Calculated properties

1. spinel zinc gallium oxide, -1.5% strain applied along the [110] axis: r2SCAN lowest ω_opt(Γ) (< 0 if imaginary) 129.3 cm⁻¹